First-principles data

Scandium on the aluminum site complexed with interstitial nitrogen in wurtzite AlN (P63mc) (charge +1, spin 1, about Cs symmetry, nucleus: Al with 4 N at 1.86 to 1.90 Å, 4.34 Å from the atom with the most spin, mean of 2 alike) was studied in PBEsol on HSE06 geometries (remark: the isotropic part lacks core polarization), where its isotropic hyperfine parameter a for ²⁷Al equals 4.47 MHz and its ²⁷Al dipolar hyperfine coupling b (A∥ = a_iso + 2b) equals 0.64 MHz.
Within r2SCAN on HSE06 geometries, magnesium on the silicon site complexed with phosphorus on the silicon site in β-N4Si3 (Q = +1, S = 1, ~C1) is found to have a sum of Mg atomic spin populations of 0.00 electrons, a sum of N atomic spin populations of 2.03 electrons, a sum of P atomic spin populations of 0.00 electrons and a sum of Si atomic spin populations of -0.03 electrons.
a germanium dangling bond back-bonded to three germanium atoms near the interface of GeO2 with Ge(001) (0.9 Å into the Ge from interface 1, total charge 0, reaction: Ge-F + H2O → Ge-OH + HF) was studied in RPBE (remark: one path at one site in one model; HSE06 and r2SCAN have different tops; not checked against measurements), where its Ea (forward) equals 0.90 eV and its reverse activation energy equals 0.77 eV.
The reaction Cl* + H* → HCl(g) (recombinative desorption) at facing atoms of two dimer rows (Ge-Cl and Sn-H) on otherwise clean germanium (001)-(2×1) surface (cell cross-section 2.56 nm² parallel to the surface) was studied in transition-state theory on rev-vdW-DF2//r2SCAN+rVV10 (remark: r2SCAN+rVV10 missed its lab check on barriers; the products lie above the transition state), where its log10 of the rate constant in s⁻¹ at 300 °C equals 6.2, its log10 of the rate constant in s⁻¹ at 400 °C equals 7.2 and its log10 of the rate constant in s⁻¹ at 500 °C equals 8.0.
Within HSE06 on r2SCAN geometries, an O atom (bonded to 4 In at 2.09 to 2.29 Å) (the higher in coupling of 2 such) in amorphous In-Ga-Zn-O (In:Ga:Zn = 5:1:3) (defect-free, melt-quenched sample 6) (remark: such values missed their lab check; a learned potential made the glass) is found to have a ¹⁷O NMR quadrupolar coupling parameter C_Q of 2.44 MHz.
The band of the rock of BH2 bonded to two Ge (mixed with the twist of BH2 bonded to two Ge; one mode per cell) at the reacting site after the step B2H6(g) → BH3* + BH3(g) (at two bonded surface atoms (bare Ge and bare Ge)) on otherwise H-covered Ge(110) (1.4 nm² cell) was studied in rev-vdW-DF2 (remark: not checked against measurements; the product may have lower forms), where its out-of-plane IR intensity per cell equals 0.0 km/mol.
Within DD-r2SCAN, F on O's site next to Fe on Ga's site in beta-Ga2O3 (C2/m) (in its lowest form at each charge) (remark: not checked against measurements) is found to have a relaxation volume for q = +1, EF at the VBM of 3.1 Å3 and a relaxation volume ΔV_rel of the +1 charge state, Fermi energy at the conduction band edge of 10.3 Å3.
Within r²SCAN, Al substituting for Si at the coincidence interface of tetragonal MoSi2(110) with O-terminated α-quartz SiO2(0001) (most stable site, one solute atom per 1.59 nm², matched at 9:7 surface cells, rotated by 19°, SiO2 strained by 4.4% and 4%) (remark: an idealized interface, with no sites tried inside the SiO2; the partner has distorted) is found to have a distance between the aluminum solute and its closest oxygen neighbor of 1.70 angstrom, a Bader charge of the Al solute of 1.99 e and an Al solute Voronoi volume of 15.8 Å3.
Within RPBE//r2SCAN+rVV10, the removal of one surface atom as H2O(g) on rearranged bare monoclinic ZrO2(001) after adsorption of 5.6 HBr/nm² (simulation cell with a 1.07 nm² cross-section parallel to the surface) (remark: not checked against measurements; a rebuilt layer, which a real surface needn't reach; an upper bound) is found to have an E_removal (easiest site found, any ligands from the surface) of 0.52 eV.
Within binary-encounter-Bethe (BEB) theory on G0W0 levels//ωB97X-D3(BJ), gaseous HfCl (name: hafnium monochloride) (remark: not checked against measurements) is found to have a total ionisation cross section σ_ion for 50 eV electrons of 10.0 Å², a total ionisation cross section σ_ion for 70 eV electrons of 9.83 Å², a total ionisation cross section σ_ion for 100 eV electrons of 9.04 Å², a total ionisation cross section σ_ion for 200 eV electrons of 6.69 Å², a total ionisation cross section σ_ion for 500 eV electrons of 3.75 Å² and a total ionisation cross section σ_ion for 1000 eV electrons of 2.23 Å².
Within r2SCAN+rVV10, the band of the rock of AsH2 bonded to Ge (one mode per cell) at the reacting site after the step AsH3(g) → AsH2* + H* (at the two atoms of one dimer (bare Ge and bare Ge)) on clean Si(001)-2×1, with its top two layers of Ge (2.4 nm² cell) (remark: not checked against measurements; the product may have lower forms) is found to have an out-of-plane IR intensity per cell of 2.0 km/mol.
Within r2SCAN ΔSCF, an O atom (bonded to 3 Ti at 2.06 to 2.54 Å and 2 Hf at 2.17 to 2.27 Å; 2.6 Å from the defect's centre; 1.5 Å outside the electrode's outer plane that the polarization points away from) at interstitial H (1.8 Å into the orthorhombic Hf0.5Zr0.5O2 from the electrode's outer plane that the polarization points away from) in a stack of o-Hf0.5Zr0.5O2 layer with a TiN(111) electrode on each side (remark: atoms' shifts narrowly missed their lab check; one small model of the interface; the stack's own moments are left out; the oxide's binding energies are probably too high) is found to have an O 1s BE (vs. EF, calibrated to one measured line) of 531.19 eV.
A freestanding [2-1-10]-oriented nanowire, 1.86 nm in diameter, of hexagonal CW (P-6m2) (wire stoichiometry W38C38, 76 atoms in the 1D unit cell) was studied in r²SCAN (remark: not checked against measurements; magnetic here, unlike the bulk, perhaps spuriously), where its energy ΔE above the bulk crystalline phase (T = 0 K) equals 0.612 eV per atom and its (E − E_bulk)/A at 0 K (A the nominal surface area) equals 4.37 J/m².
Within r2SCAN+rVV10, the reaction Mg-O + NH3 → Mg-NH2 + H-O of one molecule with one Mg-O bond in MgSiO3 (amorphous) (at a 1.88 Å bond chosen for low product energy, attacked Mg: 4 O, leaving O: 1 Si + 2 Mg at 118° and 119° to the bond) (remark: not checked against measurements; a learned potential made the glass; other bonds change too; the search is unsure in glasses with a metal) is found to have a pre-reaction complex (PRC) formation energy from the free gas molecule and the empty glass host of -1.22 eV.
gas-phase GeCl3⁺ production via e⁻ + GeCl3(NCO) → GeCl3⁺ + NCO + 2e⁻ was studied in CCSD(T)//ωB97X-D3(BJ) (remark: not checked against measurements), where its minimum energy thermochemically required for the reaction at 0 K equals 12.46 eV.
Within CCSD(T)//ωB97X-D3(BJ), the gas-phase protolysis Mo(NH2)2Cl3 + NH3 → Mo(NH2)3Cl2 + HCl (remark: the same calculation in ωB97M-V missed its lab check on activation energies; the saddle lies below the separated products; its basis overbinds saddles with such heavy atoms, so the barrier is probably too low) is found to have a ΔH‡ (298 K, doublet path, vs. separated reactants) of 6.4 kJ mol⁻¹.